GGA-PBEsol run on dichromium carbide (Fddd) finished: density of states within about 0.4 eV of the Fermi level = 0.786 states/eV per atom
HISS run on Ca1 Pt2 Sc1 Ti1 (I-4m2) finished: density of states within about 0.4 eV of the Fermi level = 0.579 states/eV per atom
AM05 run on Mo1 Nb2 Si2 (P4/mbm) finished: density of states within about 0.4 eV of the Fermi level = 0.622 states/eV per atom
HSE run on Ni2In3 (P-3m1), Lu substituting for In (11-fold site), 1 in 18 finished: density of states within about 0.4 eV of the Fermi level = 0.282 states/eV per atom
BEEF-vdW run on Mn1 Ta2 W1 (Pmma) finished: density of states within about 0.4 eV of the Fermi level = 0.584 states/eV per atom
HSE12s run on Hf1 N4 Nb2 Zr1 (P-6m2), neutral vacant N site (next to 3 Nb and 3 Zr), 32-atom host supercell finished: density of states within about 0.4 eV of the Fermi level = 0.316 states/eV per atom
r2SCAN+SOC run on Al1 Ge2 Mg1 Y1 (P3m1), Li incorporated on the Mg sublattice, dopant: Li, 11.1% finished: density of states within about 0.4 eV of the Fermi level = 0.132 states/eV per atom
HSE run on protactinium (I4/mmm) finished: density of states within about 0.4 eV of the Fermi level = 1.416 states/eV per atom
r2SCAN+SOC run on Ti3Sn (Pm-3m), Rh substituting for Ti, 1 in 24 finished: density of states within about 0.4 eV of the Fermi level = 1.328 states/eV per atom
HSE run on hexagonal pentatitanium trisilicide, Al incorporated on the Si sublattice, 1/18 substitution finished: density of states within about 0.4 eV of the Fermi level = 0.418 states/eV per atom
rMS-RPBEl run on Ni8 Si2 Zn1 (Immm) finished: density of states within about 0.4 eV of the Fermi level = 0.801 states/eV per atom
N12 run on AgCu2O4 (C2/c) finished: density of states within about 0.4 eV of the Fermi level = 0.427 states/eV per atom